{"formula": "Co2RuTa", "sg": "I4/mmm", "case": "neutral Ta vacancy defect (VTa), 32-atom simulation cell", "xc": "r2SCAN", "density of states within about 0.4 eV of the Fermi level [states/eV per atom]": 1.119}
{"formula": "Hf4Ti3C2N5", "sg": "R3m", "case": "Bi substituting for Hf (site 2 of 4), 25% Bi", "xc": "HSE06", "density of states within about 0.4 eV of the Fermi level [states/eV per atom]": 0.206}
{"formula": "GaNi5Se8", "sg": "I-4m2", "xc": "AM05", "density of states within about 0.4 eV of the Fermi level [states/eV per atom]": 0.636}
{"formula": "Sc2Pd2Pb", "sg": "P4/mbm", "case": "Al substituting for Pb, 1 in 6", "xc": "PBEsol", "density of states within about 0.4 eV of the Fermi level [states/eV per atom]": 0.557}
{"formula": "InAg2Mg", "sg": "Fm-3m", "case": "Au dopant on an Ag site (AuAg), site fraction 1/16", "xc": "r²SCAN+D3(BJ)", "remark": "doubtful", "density of states within about 0.4 eV of the Fermi level [states/eV per atom]": 0.226}
{"formula": "Ga2Ag3Sr", "sg": "C2/m", "xc": "r²SCAN+D4", "density of states within about 0.4 eV of the Fermi level [states/eV per atom]": 0.423}
{"formula": "Ta6SbAs8P3", "sg": "Cm", "case": "middle pair", "xc": "PBEsol", "density of states within about 0.4 eV of the Fermi level [states/eV per atom]": 0.157}
{"formula": "ZnZrSc2", "sg": "P4/mmm", "xc": "r²SCAN+SOC", "density of states within about 0.4 eV of the Fermi level [states/eV per atom]": 0.968}
{"formula": "NbMo3Al2C2", "sg": "P3m1", "case": "Sn substituting for Al (next to 6 Al, 3 Mo and 3 Nb), 1 in 8", "xc": "vdW-DF", "density of states within about 0.4 eV of the Fermi level [states/eV per atom]": 0.583}
{"formula": "BaAg3In4", "sg": "P4/mmm", "xc": "LDA", "density of states within about 0.4 eV of the Fermi level [states/eV per atom]": 0.450}
{"formula": "AgAu2Sr5", "sg": "Fmmm", "case": "Cu dopant on an Au site (CuAu) (site 2 of 2), site fraction 1/8", "xc": "optB88-vdW", "density of states within about 0.4 eV of the Fermi level [states/eV per atom]": 0.618}
{"formula": "Sn2Ru", "sg": "I4/mcm", "case": "Ge dopant on a Sn site (GeSn), with 6.25% germanium", "xc": "HSE06", "density of states within about 0.4 eV of the Fermi level [states/eV per atom]": 0.438}
{"formula": "PtBaP2", "sg": "P2/m", "xc": "OFR2", "density of states within about 0.4 eV of the Fermi level [states/eV per atom]": 0.124}
{"formula": "Zr6AuBi2", "sg": "P31m", "case": "Hf substituting for Zr (11-fold site), 1 in 18", "xc": "WC", "density of states within about 0.4 eV of the Fermi level [states/eV per atom]": 0.768}
{"formula": "Hf2Zr2C3", "sg": "P-1", "case": "neutral Zr-on-Hf antisite, 28-atom cell", "xc": "PBEsol", "density of states within about 0.4 eV of the Fermi level [states/eV per atom]": 0.338}
{"formula": "Al2Sc", "sg": "P6_3/mmc", "case": "Y dopant on a Sc site (YSc), site fraction 1/12", "xc": "HSE06", "density of states within about 0.4 eV of the Fermi level [states/eV per atom]": 0.462}
{"formula": "Sc2Se", "sg": "P-3m1", "case": "I dopant on a Se site (ISe), site fraction 1/9", "xc": "r2SCAN", "density of states within about 0.4 eV of the Fermi level [states/eV per atom]": 1.078}
{"formula": "AuGeAs2", "sg": "I-42d", "case": "Ga substituting for Au, 1 in 8", "xc": "r²SCAN+SOC", "density of states within about 0.4 eV of the Fermi level [states/eV per atom]": 0.354}
{"formula": "Al2V5C3", "sg": "R-3m", "case": "neutral C vacancy defect (Va_{C}) (site 2 of 2), 40-atom simulation cell", "xc": "HISS", "density of states within about 0.4 eV of the Fermi level [states/eV per atom]": 0.376}
{"formula": "PdPtSc2", "sg": "P4/mmm", "case": "Y dopant on a Sc site (YSc), site fraction 1/16", "xc": "r²SCAN+rVV10", "density of states within about 0.4 eV of the Fermi level [states/eV per atom]": 0.595}
{"formula": "In3AlN3As", "sg": "P3m1", "xc": "PBEsol", "density of states within about 0.4 eV of the Fermi level [states/eV per atom]": 0.076}
{"formula": "Zn2Au2Pt3Pd", "sg": "I4mm", "xc": "HSE03+SOC", "density of states within about 0.4 eV of the Fermi level [states/eV per atom]": 0.311}
{"formula": "Sc4SbS3", "sg": "P6_3/mmc", "case": "neutral antisite Sb on the Sc sublattice (SbSc) (next to 3 S and 3 Sb), 48-atom simulation cell", "xc": "PBEsol", "density of states within about 0.4 eV of the Fermi level [states/eV per atom]": 0.469}
{"formula": "Sn3Au3Ca", "sg": "P2_1/m", "xc": "PBEsol", "density of states within about 0.4 eV of the Fermi level [states/eV per atom]": 0.389}